Hf(NH3)I(ads) → Hf(NH2)I(ads) + H(ads) on HfN(100) with mixed Hf/N termination by rev-vdW-DF2 (remark: the barrier may be too low, as DFT didn't follow the whole path) => breaking N-H bond distance at the TS 1.29 Å, ν‡ (magnitude of the imaginary frequency, fixed slab) 1204 cm^-1, net atomic Bader charges summed over the adsorbate in the transition state -0.13 e, zero-point energy correction to the forward activation energy -0.19 eV
AlH2(MeCp) adsorbed on Al-terminated D023-ZrAl3(110) by rev-vdW-DF2 => minimum Al-Al bond length between adsorbate and surface 2.63 Å, shortest interfacial Al–Zr bond, adsorbate Al to surface Zr 2.78 Å, shortest interfacial H–Al bond, adsorbate H to surface Al 1.77 Å, maximum C–C bond distance in the adsorbate 1.49 Å, d(Al–C) in the adsorbate 2.08 Å, d(Al–H) in the adsorbate 1.80 Å
Ru (ruthenium) [P6_3/mmc], atomic sulfur adsorbed on the (0001) surface, ideal (01-19) stepped surface, terraces averaging 10.5 Å between alternating A and B steps, B step close-packed with a triangular microfacet, one S every 8.1 Å along the step, fcc hollow at the step, S bound to 1 Ru on the terrace and 2 Ru at the step edge by GGA-PBEsol (remark: converged only to about 0.04 eV) => WF shift vs. the pristine surface 0.12 eV
amorphous In-Ga mixed oxide with a molar In-to-Ga ratio of 1:5, Ga atom (bonded to 5 O; 3.92 Å from the defect) at an O vacancy holding one H (charge -1; as H on metal; the missing O was bonded to 1 In and 2 Ga; nearest metals Ga at 1.4 Å, Ga at 1.6 Å, In at 2.4 Å, Ga at 2.9 Å and Ga at 3.4 Å) by r²SCAN (remark: such values missed their lab check; a learned potential made the glass; metals trap two of the electrons, and in HSE06 such forms are almost never as stable as charge +1) => quadrupole interaction constant C_Q of the ⁷¹Ga nucleus -10.9 MHz, quadrupolar asymmetry parameter η_Q 0.71
hydroxylated α-Al2O3(0001) (15.3 bridging OH nm⁻²), reaction O-Si(SiCl3)Cl2* + H2O → O-Si(SiCl3)Cl(OH)* + HCl (co-reactant's ligand exchange; following O-H* + Si2Cl6 → O-Si(SiCl3)Cl2* + HCl; the grafted Si is bonded to one O and two OH of the surface; SiCl3 = trichlorosilyl), in-plane supercell area of 1.37 nm² by HSE06-D3(BJ)//r2SCAN+rVV10 (remark: r2SCAN+rVV10 missed its lab check on barriers; the saddle may be that of another motion) => barrier height ΔE‡ referenced to the adsorbed reactant state 0.51 eV, transition-state energy relative to the separated reactants -0.23 eV, barrier for the reverse step from an intermediate 0.53 eV, overall kinetic barrier (largest E_later − E_earlier over all pairs of states, counting desorption) 0.80 eV
interstitial O in a non-crystalline In-Ga-Zn mixed oxide (In:Ga:Zn = 1:3:2 by moles of metal), site whose relaxed q = 0 state is a peroxy group, bonds in Å: first O to Ga 1.88 and Zn 2.05, second O to Zn 2.13 and In 2.21 by DD-PBE0 (remark: a learned potential made the glass; not checked against measurements, and a related check on crystals missed; one site in one model; includes a lasting rearrangement of the glass) => (0/2-) transition level below the conduction band 1.59 eV, (0/2-) transition level above the valence band 2.37 eV
clean Ge(100)-p(2×2) surface with asymmetric dimers, N atom (in C6H18HfN3; bonded to 2 C and Hf, and to Ge of the surface) of the adsorbed product of the step Hf(NMe2)3* → Hf(NMe2)2* + NMe2* (earlier: Hf(NMe2)4 dissociates at its bond to NMe2), surface coverage 0.78 nm⁻² by PBEsol ΔSCF on r2SCAN+rVV10 geometries (remark: its lab check passed, but had no case like this; the product may have lower forms) => BE(N 1s) relative to E_vac of the surface prior to adsorption (single-line experimental calibration) 404.30 eV
hydroxylated (101) face of α-cristobalite SiO2 with 4.9 OH nm⁻² present as single silanols, band of the Hf-Cl stretch of Cl bonded to Hf (the lower in wavenumber of 2 such; one mode per cell) at the reacting site after the step Ta-O-H* + HfCl4 → Ta-O-HfCl3* + HCl (earlier: TaCl5 binds at O-H and loses Cl as HCl, then H2O replaces the grafted group's Cl with OH, releasing HCl (four times)), in-plane cell area of 1.6 nm² by r2SCAN+rVV10 (remark: such values missed their lab check in r2SCAN+rVV10; the product may have lower forms; less sure, as it couples to atoms that were held) => harm. freq. 316 cm^-1, harmonic frequency ω of the deuterated analog (D for H) 314 cm^-1
amorphous form of Ga2O3, O atom (neighbours Ga at 1.86 Å (which has 4 O), Ga at 1.87 Å (4 O), Ga at 1.92 Å (4 O); 2.36 Å from the defect) at an O vacancy (charge 0; the missing O was bonded to 3 Ga; nearest metals Ga at 1.6 Å, Ga at 1.8 Å, Ga at 2.1 Å, Ga at 3.1 Å and Ga at 3.3 Å), 1 eV broadening, energies calibrated against the measured ZnO peak by r2SCAN with half a core hole (remark: such values missed their lab check; a learned potential made the glass) => photon energy at which the O K-edge absorption cross section first reaches 0.25 Mb 532.16 eV, centroid energy of the O K-edge absorption spectrum between 528 and 548 eV 539.30 eV, O K-edge XANES peak energy (peak 1 of 6) 533.5 eV, energy of the 2nd of 6 maxima in the oxygen K-edge X-ray absorption spectrum 535.2 eV, position of the 3rd of 6 oxygen K-edge X-ray absorption peaks 537.1 eV, E_peak (O K-edge XAS, peak 4 of 6) 539.5 eV
single adatom of Cu on the Mo(110) substrate capped with one pseudomorphic Ru layer by transition-state theory on RPBE with r2SCAN+rVV10's prefactor (remark: not checked against measurements; the added element's arrangement is assumed) => site-to-site jump frequency per path along the easiest direction at 25 °C 86000 s⁻¹, site-to-site jump frequency per path along the easiest direction at 100 °C 3e+06 s⁻¹, site-to-site jump frequency per path along the easiest direction at 250 °C 1.7e+08 s⁻¹, site-to-site jump frequency per path along the easiest direction at 400 °C 1.6e+09 s⁻¹
interstitial H in amorphous In-Mg-Zn oxide (In:Mg:Zn = 3:1:2) by DD-PBE0 (remark: a learned potential made the glass; not checked against measurements; some of its traps are shallow in r2SCAN, and may ionise in a larger cell) => σ[E(OH + 2 adjacent trapped e⁻) − E(hydride)] across sites for q = -1 0.43 eV
adsorbate-free W (110) facet, surface W atom (bonded to 10 W, and to Cl and Si of the adsorbate; 0.1 Å above the adsorbate-free surface's top heavy atom) beside intact adsorbed SiH2Cl2, surface coverage 0.88 nm⁻² by r2SCAN+rVV10 (remark: at best metastable, as a reacted form is lower) => minimum W–W bond length 2.71 Å, length of the longest tungsten–tungsten bond 3.21 Å, surface–adsorbate W–Cl bond length 2.61 Å, surface–adsorbate W–Si bond length 2.88 Å